crystal  symmetry  system  functional  result
Zr4GaN3  P63/mmc, #194  compare: mixture  LDA  volume in LDA 13.48 Å³ per atom; formation energy in LDA -1.772 eV per atom
Cu2InO4  I41/a  compare: mixture  LDA  volume in LDA 9.91 Å³ per atom; formation energy in LDA -1.178 eV per atom; largest moment on an atom in LDA 0.00 μB